DFT results

compound; theory; remark; Gibbs energy of reaction at 298 K and 1 bar [kJ/mol]; Gibbs energy of reaction at 500 K and 1 bar [kJ/mol]; Gibbs energy of reaction at 700 K and 1 bar [kJ/mol]
gas-phase reaction CoCl2(AsH3) → CoCl2 + AsH3; ωB97M-V//PBE0-D3(BJ); this method missed its lab check; 8; -16; -41